| formula | space group | theory | result |
|---|---|---|---|
| La2NiBeI | P-6m2, no. 187 | r2SCAN+rVV10 | number of electrons in occupied 5p states per I atom 5.2; band center ε_5p − E_F of occupied I states -4.81 eV |
| ZrCu4Al8 | I4/mmm, no. 139 | DFT (r2SCAN) | L* 82; redness (a*) -1; b* 1; colour coordinate C* (CIELAB) 2 |
| Cu2MgIn2S5 | Cm, no. 8 | DFT (r2SCAN) | zz component of the Mg electric-field-gradient tensor in its principal axis system 0.78 ×10²¹ V/m²; asymmetry parameter η of the Mg EFG tensor 0.99; modulus of the magnesium nuclear quadrupole coupling e²Qq/h 3.77 MHz; highest Mg NQR frequency 1.00 MHz |
| YGaSn | P3m1, no. 156 | hybrid DFT (HSE06) | calculated bandgap 0.00 eV |
| MnVF6 | P-1 | r2SCAN+U | first-neighbor distance r(V–F) 1.84 Å; first-neighbor distance r(Mn–F) 2.07 Å |
| YIr | Pnma, no. 62 | DFT (r2SCAN) | ε_2^inter(3 eV) 14; ε_2^inter(5 eV) 8.0 |
| YScB4 | P6/mmm, no. 191 | DFT (r2SCAN) | zz component of the B electric-field-gradient tensor in its principal axis system 0.45 ×10²¹ V/m²; asymmetry parameter η of the B EFG tensor 0.00; modulus of the boron nuclear quadrupole coupling e²Qq/h 0.438 MHz; highest B NQR frequency 0.219 MHz |
| TlCdBr2Cl | P4/mmm, no. 123 | r2SCAN+rVV10 | conduction-band effective mass parallel to the ab plane 0.22 m₀; electron effective mass along the c axis 0.26 m₀ |